Simulation summary

At the WC level, discandium carbide (Sc₂C) (P3̄m1) (under biaxial strain of +0.5% in the (0001) plane) shows a volume of 17.7 Å³/atom.
According to PBEsol, cubic CaZrO3 (Pm-3m) has a lowest optical phonon at the zone centre (negative if imaginary) of -176.7 cm⁻¹.
At the PBEsol level, fluorite-type Sn₂Pt shows a phonon-limited resistivity at 300 K of 11.9 μΩ cm.
At the vdW-DF2 level, ordered Mg₀.₇₅Cd₀.₂₅Ge₂ (R3̄m) shows an energy of formation of 0.04 eV/atom.
At the optB86b-vdW level, BiSn₂Au (C2/m) shows a theoretical band gap of 0.00 eV.
According to r2SCAN, Zn₂SrF₆ (P3̄1m) (+2% uniaxial deformation along [11̄00]) has a lattice constant a of 5.377 Å, a lattice constant c of 5.174 Å, a density of 4.324 g/cm³, a mean distance to the nearest neighbour of 2.071 Å, a shortest distance from F to its first shell of neighbours of 2.020 Å and a longest distance from F to its first shell of neighbours of 2.039 Å.
According to MS1, Rb3ClBr2 (Immm) has a volume of 41.1 Å³/atom.
At the r2SCAN level, gray tin (tin) (under biaxial strain of -0.5% in the (110) plane) shows a density of 5.608 g/cm³, a mean distance to the nearest neighbour of 2.834 Å, a shortest distance from Sn to its first shell of neighbours of 2.834 Å, a longest distance from Sn to its first shell of neighbours of 2.840 Å and a strain normal to the (110) plane of 0.315 %. Experimentally, unstrained Sn (grey, cubic, Fd-3m) has a density of 5.8 g/cm³ (298 K).
According to PET-OMat-S (machine-learned potential), V2Mn3Al (Cmmm) (+1.6% uniaxial strain along [100], other dimensions held) has an energy relative to the unstrained cell of 2.551 meV/atom and a uniaxial stress, positive in tension of 4.133 GPa.
At the HSE06 level, RbMg4Sb3 (P4/mmm) shows a theoretical smallest direct gap of 1.618 eV.
At the HSE06 level, AuRbC₂ (P4/mmm) (-4.5% uniaxial deformation along [001]) shows a theoretical band gap of 2.53 eV.
According to SevenNet-0+D3(BJ) (machine-learned potential), TiSnPtS6 (R3) (+2.4% biaxial strain in the (0001) plane) (remark: doubtful: it relaxed to a cell whose proportions differ from the given one's by over 8%) has an energy relative to the unstrained cell of 7.663 meV/atom and a mean in-plane stress, positive in tension of 2.660 GPa.
At the PBEsol level, Au₅YBa₂S₆ (C2/m) shows a mean distance from the Au site to its first shell of neighbours of 2.646 Å.
At the HSE06+D3(BJ) level, Pt₂TiSe₆ (P3̄m1) shows a volume of 20.0 Å³/atom.
At the PBEsol level, Ba2IrNiO6 (Fm-3m) (remark: without LO-TO splitting) shows a top optical phonon of 679 cm-1.
At the r2SCAN level, AuCa₂As (Fm3̄m) shows a bulk modulus of 56 GPa.